{"formula": "SnZnSe2", "sg": "Pmmn", "xc": "rVV10", "remark": "doubtful", "absorption index k at 589 nm": 2.530}
{"formula": "stannic selenide (SnSe₂)", "sg": "P6₃/mmc", "xc": "DFT-LDA", "remark": "doubtful", "absorption index k at 589 nm": 1.879}